Compound & System & Theory & Remark & Binding energy (positive if bound) relative to interstitial F 4.7 Å into the amorphous Si3N4 (Fermi level at the VBM of GaN) [eV] & Binding energy (positive if bound) relative to interstitial F 4.7 Å into the amorphous Si3N4 (Fermi level at mid-gap of GaN) [eV] & Binding energy (positive if bound) relative to interstitial F 4.7 Å into the amorphous Si3N4 (Fermi level at the CBM of GaN) [eV] \\
\hline
Si dangling bond (backed by three N) after F addition, near the Si$_{3}$N$_{4}$/GaN(1$\bar{1}$00) interface & in the amorphous Si$_{3}$N$_{4}$, 5.0 Å away from interface 2 & r2SCAN & one site in one model; the site was built around H, so may be tight; a lower structure may be missing; not checked against measurements & 2.08 & 2.08 & 2.08 \\